1. MgO(111) (hydroxylated, bridging OH: 13.1 nm⁻²), surface Mg atom (bonded to 5 O; 1.1 Å below the adsorbate-free surface's top heavy atom; one of 3 alike) beside the adsorbed product of the step OH* + EtSH → SEt* + H2O, areal coverage of 1.09 per square nanometer: r²SCAN ΔSCF on r²SCAN+rVV10 geometries (remark: its lab check passed, but had no case like this; its calibration, in a metal, may not carry over; the product may have lower forms) core-level Mg 2p3/2 binding energy (from the vacuum level of the adsorbate-free surface, calibrated to one measured line) 51.71 eV